Simulation summary

Zr5Ga3 in #193
functional: DFT (r2SCAN)
298 K rms displacement ⟨u_c²⟩^(1/2) of zirconium atoms: 0.079 Å
rms displacement of Zr perpendicular to c at 298 K: 0.080 Å
298 K rms displacement ⟨u_c²⟩^(1/2) of gallium atoms: 0.105 Å
rms displacement of Ga perpendicular to c at 298 K: 0.073 Å

CaPdIn2 in #63
functional: DFT (r2SCAN)
rms displacement of Ca along the a axis at 298 K: 0.111 Å
rms displacement u_rms of Ca along [010] at T = 298 K: 0.100 Å
298 K rms displacement ⟨u_c²⟩^(1/2) of calcium atoms: 0.120 Å
rms displacement of Pd along the a axis at 298 K: 0.093 Å
rms displacement u_rms of Pd along [010] at T = 298 K: 0.099 Å
298 K rms displacement ⟨u_c²⟩^(1/2) of palladium atoms: 0.098 Å

BaSrMg2F8 in #82
functional: DFT (r2SCAN)
298 K rms displacement ⟨u_c²⟩^(1/2) of barium atoms: 0.094 Å
rms displacement of Ba perpendicular to c at 298 K: 0.112 Å
298 K rms displacement ⟨u_c²⟩^(1/2) of strontium atoms: 0.097 Å
rms displacement of Sr perpendicular to c at 298 K: 0.115 Å
298 K rms displacement ⟨u_c²⟩^(1/2) of magnesium atoms: 0.148 Å
rms displacement of Mg perpendicular to c at 298 K: 0.112 Å

Li2SiO3 in Cmc21
functional: DFT (r2SCAN)
rms displacement of Li along the a axis at 298 K: 0.104 Å
rms displacement u_rms of Li along [010] at T = 298 K: 0.102 Å
298 K rms displacement ⟨u_c²⟩^(1/2) of lithium atoms: 0.113 Å
rms displacement of Si along the a axis at 298 K: 0.071 Å
rms displacement u_rms of Si along [010] at T = 298 K: 0.065 Å
298 K rms displacement ⟨u_c²⟩^(1/2) of silicon atoms: 0.062 Å

CuZrF6·4H2O in #14
functional: r²SCAN+rVV10
rms displacement of F along the a axis at 298 K: 0.184 Å
rms displacement u_rms of F along [010] at T = 298 K: 0.157 Å
298 K rms displacement ⟨u_c²⟩^(1/2) of fluorine atoms: 0.153 Å

chromium monouranate in #60
functional: r²SCAN+U
rms displacement of Cr along the a axis at 298 K: 0.063 Å
rms displacement u_rms of Cr along [010] at T = 298 K: 0.058 Å
298 K rms displacement ⟨u_c²⟩^(1/2) of chromium atoms: 0.057 Å
rms displacement of U along the a axis at 298 K: 0.052 Å
rms displacement u_rms of U along [010] at T = 298 K: 0.055 Å
298 K rms displacement ⟨u_c²⟩^(1/2) of uranium atoms: 0.057 Å

Ba3Fe3TaSi2O14 in #150
functional: r²SCAN+U
298 K rms displacement ⟨u_c²⟩^(1/2) of barium atoms: 0.090 Å
rms displacement of Ba perpendicular to c at 298 K: 0.089 Å
298 K rms displacement ⟨u_c²⟩^(1/2) of iron atoms: 0.076 Å
rms displacement of Fe perpendicular to c at 298 K: 0.081 Å
298 K rms displacement ⟨u_c²⟩^(1/2) of tantalum atoms: 0.069 Å
rms displacement of Ta perpendicular to c at 298 K: 0.081 Å

Ca2TiO4 in #70
functional: DFT (r2SCAN)
rms displacement of Ca along the a axis at 298 K: 0.087 Å
rms displacement u_rms of Ca along [010] at T = 298 K: 0.090 Å
298 K rms displacement ⟨u_c²⟩^(1/2) of calcium atoms: 0.082 Å
rms displacement of Ti along the a axis at 298 K: 0.073 Å
rms displacement u_rms of Ti along [010] at T = 298 K: 0.074 Å
298 K rms displacement ⟨u_c²⟩^(1/2) of titanium atoms: 0.074 Å